Simulation summary

HSE06 gives Y5Ru2O12 [C2/m] a theoretical Eg^dir of 2.25 eV.
r2SCAN gives the 193Ir Mössbauer spectrum of Hf4Co3Ir [R-3m] a nuclear quadrupole splitting of Ir of -0.32 mm/s, a main component Vzz of the EFG tensor at Ir of -2.10 ×10²¹ V/m² and an asymmetry parameter η of the Ir EFG tensor of 0.00.
r2SCAN with HSE06 band edges gives a Co dopant on a Zr site (CoZr) in ZrSi2O6 [C2/c] (remark: further charges may be stable) an ε(0/+) − Ev of 0.57 eV.
r2SCAN+rVV10 with HSE06 band edges gives an O vacancy (VO) in Se2O5 (diselenium pentoxide) [P2_1/c] (site 4e at 0.21 0.61 0.88) (remark: From another starting structure this defect rearranged the whole cell, so a lower form exists, its energies are upper limits, and its levels may be wrong) an ε(0/2+) − Ev of 0.90 eV and an Ec − ε(0/2+) of 3.78 eV.